Calculated properties

Crystal; Case; Functional; Remark; Ta–F distance in the transition state, breaking bond [Å]; d(F–Si) at the transition state for the incipient bond [Å]; Magnitude of the TS imaginary frequency with the slab atoms held fixed [cm-1]; q_ads(TS), net Bader charge [e]; ZPE(TS) − ZPE(reactant state) [eV]
surface step TaF5* + Si* → TaF4* + SiF* on the Si-terminated TaSi2(10-12) surface carrying 11.8 preadsorbed Si per nm²; slab area 1.53 × 10⁻¹⁴ cm² per cell; rev-vdW-DF2; "the barrier may be too low, as DFT didn't follow the whole path; DFT didn't follow the whole path"; 2.64; 1.70; 40; 0.08; -0.01